Computed values

[r2SCAN] InGaZnO4 in the amorphous state, O atom (neighbours Ga at 1.91 Å (which has 4 O), Zn at 2.10 Å (4 O), In at 2.17 Å (4 O), Zn at 2.19 Å (4 O); 2.59 Å from the defect) at interstitial H (charge 0; as H on metal; nearest metals Zn at 1.8 Å, Zn at 2.7 Å, Ga at 3.0 Å, Ga at 3.3 Å and Ga at 3.3 Å) (remark: a learned potential made the glass; this form is never the stable one in HSE06): one-third of the trace of the ¹⁷O hyperfine tensor = -30.2 MHz, smallest-magnitude ¹⁷O A-tensor principal component = -19.0 MHz, intermediate-magnitude principal value of the ¹⁷O hyperfine tensor = -19.2 MHz, principal ¹⁷O hyperfine coupling constant of largest magnitude = -52.3 MHz
[r2SCAN+rVV10] amorphous HfO2 surface bearing 6.7 OH groups per nm², reaction Hf(NMe2)4 → HfC8H24N4(H)* (in which the surface's O-H bond parts, with what it took from the surface in brackets; Hf(NMe2)4 = tetrakis(dimethylamido)hafnium) at a full inhibitor layer of 1,3-dimethylimidazol-2-ylidene (bound by IMe + H* → C5H9N2*; 0.8 per nm²), 1.19 nm² of surface per supercell (remark: one patch of a glass that a learned potential made): q_B(reacting O, TS) from Bader charge analysis = -1.34 e, q_B(reacting H, TS) from Bader charge analysis = 0.57 e, q_B(reacting N, TS) from Bader charge analysis = -1.24 e
[r2SCAN molecular dynamics] SiO2, struck O lattice atom, 180-atom α-quartz-type supercell at 0 K, primary knock-on atom with 2 bonded Si neighbors, impulse approx. 3° from antiparallel to a PKA→Si bond and 43° from the direction toward a bonded neighbor, polar angle 109° from c, Si atom at forward distance 1.2 Å and perpendicular distance 1.1 Å (remark: not checked against measurements): stored defect energy after relaxation (18.8 eV PKA) = 8.23 eV, stored defect energy after relaxation (20.6 eV PKA) = 7.76 eV
[r2SCAN on r2SCAN+rVV10 geometries] (2×2)-O/Ru(0001) (0.25 ML, hcp hollow), reacted Cl2 (split into 2 × Cl (on Ru)), surface coverage 0.99 nm⁻² (remark: other products may be lower): surface work function in the presence of the adsorbate = 5.18 eV
[optB88-vdW//r2SCAN+rVV10] H-terminated Si(110) (one H per top-layer Si atom), Si2H6 adsorbed, 1.25 nm² of surface per supercell (remark: not checked against measurements): energy change on adsorption of the intact molecule (negative if bound) = -0.34 eV
[r2SCAN-D4//ωB97X-D3(BJ)] the gas-phase dissociative ionization e⁻ + BMeI → BMe + I⁺ + 2 e⁻ (remark: not checked against measurements): thermodynamic threshold (T = 0 K) = 13.31 eV
[HSE06] YAG (Y3Al5O12) (space group Ia-3d), N on O's site: minimum N–Al interatomic distance in charge state 0 = 1.84 Å, displacement of N from the lattice site in charge state 0 = 0.09 Å
[r2SCAN+rVV10] bare tungsten(110), tetrakis(dimethylamido)molybdenum adsorbed on a full inhibitor layer of aniline (bound by aniline → C6H6N* + ½ H2; 2.0 per nm²), 1.48 nm² of surface per supercell (remark: not checked against measurements): energy change on adsorption of the intact molecule (negative if bound) = -0.95 eV
[r2SCAN] amorphous Ga-Zn oxide (Ga:Zn = 2:1), Ga atom (neighbours O at 1.80, 1.81, 1.83 and 1.89 Å; nearest metal Zn at 3.00 Å; 4.66 Å from the defect) at an O vacancy holding one H (charge 0; as H on metal; the missing O was bonded to 3 Ga; nearest metals Ga at 1.6 Å, Ga at 2.1 Å, Ga at 2.1 Å, Zn at 3.4 Å and Ga at 3.5 Å) (remark: a learned potential made the glass; this form is never the stable one in HSE06): s-orbital spin population in the atom's PAW sphere = 0.003 electrons, p-projected spin density integrated over the atomic PAW sphere = 0.005 electrons, d-orbital spin population in the atom's PAW sphere = 0.001 electrons
[r2SCAN on HSE06 geometries] 4H-SiC, V_Si-F_i pair, 4H polytype, charge -2, spin 1/2, on the quasi-cubic site of Si, about Cs symmetry, nucleus: Si with 4 C at 1.82 to 1.90 Å, 1.82 Å from the atom with the most spin, mean of 2 alike (remark: the isotropic part lacks core polarization): Si-29 contact hyperfine constant = 30.8 MHz, anisotropic part b of the silicon-29 hyperfine interaction (where A∥ = a + 2b) = 0.50 MHz
[PBE0-D3(BJ)/SMD//B3LYP-D4] reaction Si(OH)3-OSn(OH)3 + H2O (aqueous Si–O cleavage, Sn silicate cluster model), associative route in pure H₂O, 3 explicit waters in addition to the reactants (remark: this method missed its lab check; the change with temperature is unreliable; the metal has fewer neighbors than in many solids, so may react far more easily than its film; the metal may hold too few waters; forms with a further bridge, which can be much lower, were left out): log₁₀(k_TST/s⁻¹) per bond (pure H₂O, 80 °C) = 2.8, log₁₀(k_TST/s⁻¹) per bond (pure H₂O, 160 °C) = 4.6
[HSE06] an adatom of Hf on free-standing monolayer 1T-SnS2 (remark: the same atoms are lower as another defect; such sites, shapes and spins missed their lab check): total spin magnetization for charge state +2 = 0.0 μ_B, d_NN(Hf–S), q = +2 = 2.38 Å, out-of-plane height of Hf above the monolayer's outer atomic plane in the +2 charge state = 0.69 Å, net atomic charge of Hf from Bader analysis, charge state +2 = 1.96 e, total spin magnetization for charge state +1 = 1 μ_B, d_NN(Hf–S), q = +1 = 2.37 Å